{"formula": "ZrO2: monoclinic ZrO2 with 1 Cl, 1 Nb and 1 O added, and 1 Zr removed, structure 33f4cc", "xc": "PBEsol", "energy relative to the starting structure [eV]": -0.38}
{"formula": "Si: the Si(001) surface with 2 B, 1 P and 2 H added, and 2 Si removed, structure 25dca5", "xc": "PBEsol", "energy relative to the starting structure [eV]": -0.30}
{"formula": "MgO: MgO with 1 B and 1 N added, and 2 Mg and 1 O removed, in charge state −2, structure a31b03", "xc": "PBEsol", "energy relative to the starting structure [eV]": -0.73}
{"formula": "HfO2: polar orthorhombic HfO2 with 1 N added and 3 O removed, in charge state −1, structure 545805", "xc": "r²SCAN", "energy relative to the starting structure [eV]": -0.79}
{"formula": "SiC: 4H-SiC with 3 C, 1 P and 1 H added, and 1 Si removed, in charge state +1, structure edd23c", "xc": "PBEsol", "energy relative to the starting structure [eV]": 0.51}
{"formula": "MoS2: monolayer MoS2 with 1 C added and 2 S removed, structure 62d5f8", "xc": "PBEsol", "energy relative to the starting structure [eV]": -1.07}
{"formula": "SiO2 (low quartz, atoms added: 1 Ge and 3 O, atoms removed: 1 Si, structure ID 209280)", "xc": "r²SCAN", "energy relative to the starting structure [eV]": -2.69}